First-principles data

We ran the study of a defect in DD-RSH-CAM (with r²SCAN+rVV10's lattice and size correction) on Al_i in HoSeBr (#59) (remark: 4f levels left out) and found that its defect's deepest level by DD-RSH-CAM, from the nearer band edge is 1.88 eV.